Simulation summary

Formula & System & Method & Remark & Result \\
\hline
α-quartz silica & magnesium atom occupying a silicon lattice site (Mg$_{\mathrm{Si}}$), net spin 0 μB at charge 0 and 1 μB at charge -1 & DD-r2SCAN & it has rearranged away from the named sites; a lower electronic state was found; one vibration describes it poorly; such barriers missed their lab check, and real ones can be far lower & ΔE$_{b}$ for e⁻ capture (Marcus), initial charge state 0 0.24 eV; E$_{b}$,p (classical, CC diagram, q = -1 before capture) 0.01 eV; Marcus barrier height for hole trapping at the defect with charge -1 0.12 eV \\
amorphous InGaZnO$_{4}$ (a-InGaZnO$_{4}$) & Zn atom (with a share of the trapped electrons; neighbours O at 2.02, 2.04 and 2.05 Å; nearest metal In at 2.52 Å; 3.48 Å from the defect) at interstitial H (charge -1; as a hydroxyl; nearest metals Zn at 2.6 Å, Ga at 2.7 Å, In at 2.7 Å, Zn at 2.8 Å and Ga at 2.8 Å) & r2SCAN & a learned potential made the glass; metals trap two of the electrons, and in HSE06 such forms are almost never as stable as charge +1 & s-electron gain inside the atomic sphere vs. the same atom with no defect 0.07 \\